compound & space group & functional & result \\
\hline
K5Te3 & I4/m & r²SCAN+rVV10 & electron effective mass along c 0.079 m_0 \\
CrO6VW & P-31c & r²SCAN+U & effective mass of electrons in the (001) plane 6.6 m_0; electron effective mass along c 1.3 m_0 \\
SrCu2(BO3)2 & I-42m & r2SCAN & effective mass of electrons in the (001) plane 1.7 m_0; electron effective mass along c 18 m_0 \\
avogadrite (BF4K) & - & r2SCAN & me* along b 0.60 m_0; me*[100] 0.61 m_0; electron effective mass along c 0.61 m_0 \\
F6KRb2Tb & P21/c & r2SCAN & me* along b 0.55 m_0; me* perpendicular to that axis 0.54 m_0 \\
NASICON-type AgO12P3Sn2 & - & r2SCAN & effective mass of electrons in the (001) plane 0.43 m_0; electron effective mass along c 0.42 m_0 \\
ClLuO4W & C2/m & r2SCAN & electron effective mass me* at 6° to [10−1] 1.2 m_0; me* along b 1.3 m_0; effective electron mass at 22° to the ab-plane normal 2.1 m_0 \\
NbO6SrU & P-31c & r²SCAN+U & effective mass of electrons in the (001) plane 7.0 m_0 \\
o-HfO2 & Pca21 & r2SCAN & electron effective mass along c 1.4 m_0; me* along b 3.1 m_0; me*[100] 3.1 m_0 \\
Cs2PdH2 & I4/mmm & r²SCAN+rVV10 & effective mass of electrons in the (001) plane 0.34 m_0; electron effective mass along c 0.59 m_0 \\
Li2MnGe3O8 & R-3m & r²SCAN+U & effective mass of electrons in the (001) plane 0.38 m_0; electron effective mass along c 0.49 m_0 \\
NaAlTi3O8 & Cm & r2SCAN & me* along b 1.9 m_0; electron effective mass along a direction 2° from [100] 4.1 m_0; effective electron mass at 2° to the ab-plane normal 20 m_0 \\
CsMnI3 & P63/mmc & r²SCAN+U+rVV10 & effective mass of electrons in the (001) plane 1.1 m_0; electron effective mass along c 2.8 m_0 \\
Ba2BrN & R3m & r²SCAN+rVV10 & effective mass of electrons in the (001) plane 0.65 m_0; electron effective mass along c 0.88 m_0 \\
Ba2PmAg5S6 & C2/m & r2SCAN & me* along b 0.34 m_0; electron effective mass along a direction 15° from [100] 0.61 m_0; effective electron mass at 15° to the ab-plane normal 2.5 m_0 \\
As4Ca8H2O & I4/mmm & r2SCAN & effective mass of electrons in the (001) plane 0.74 m_0; electron effective mass along c 1.6 m_0 \\
LaN6Na3U2 & C2/m & r2SCAN & me* along b 3.3 m_0; electron effective mass me* at 23° to [101] 5.1 m_0; electron effective mass me* at 19° to [10−1] 23 m_0 \\
MgO6Sr2W & P21/c & r2SCAN & me* along b 1.2 m_0; me*[100] 1.2 m_0; effective mass of electrons along the ab-plane normal 2.0 m_0 \\
C17H16O2S & P-1 & r²SCAN+rVV10 & electron effective mass me* at 10° to [1−11] 2.9 m_0; electron effective mass me* at 20° to [110] 18 m_0; electron effective mass me* at 4° to [1−1−1] 23 m_0 \\
LaPuN2I & P21/m & r2SCAN & conduction-band effective mass along the [10−1] axis 25 m_0 \\
Dy2Na3Se6Sm & C2/m & r²SCAN+rVV10 & me* along b 0.44 m_0; me*[100] 0.44 m_0; effective mass of electrons along the ab-plane normal 0.65 m_0 \\
C19H15N3O & P-1 & r²SCAN+rVV10 & electron effective mass along a direction 16° from [100] 1.9 m_0; electron effective mass at 16° from the normal to the ac plane 3.1 m_0; electron effective mass at 3° from the c axis 18 m_0 \\
FrAg2AuS2 & C2/m & r²SCAN+rVV10 & electron effective mass me* at 6° to [101] 0.34 m_0; me* along b 0.52 m_0; electron effective mass me* at 29° to [10−1] 0.62 m_0 \\
BaF5Pu & P4/mmm & r2SCAN & electron effective mass along c 15 m_0 \\